First-principles data

Q: What does DFT (PBE) give for RuRhAl2 [P4/mmm]?
A: The DOS within ~0.2 eV of E_F is 0.412 states/eV per atom and the average electron speed at the Fermi level is 5.477 10⁵ m/s.

Q: What does DFT (PBE) give for O6Sr2TiZr [I4/m]?
A: The theoretical min. direct gap is 2.648 eV.

Q: What does PET-MAD-S 1.6 (machine-learned potential) give for HfSe2 [P63/mmc] (remark: doubtful: it includes the strain energy of another functional's geometry)?
A: The relative energy vs. the P21/c polymorph is 64.05 meV atom⁻¹.

Task: estimate the GFN1-xTB (tight binding) result for karrooite (MgTi2O5) [Cmcm] (-2% biaxial strain in the (100) plane).
Answer: direction-averaged hole mass m_h (harmonic mean) 0.780 m_0, energy difference ΔE with respect to the unstrained lattice 4.427 meV atom⁻¹ and average in-plane stress (σ_xx + σ_yy)/2 (tensile > 0) -3.649 GPa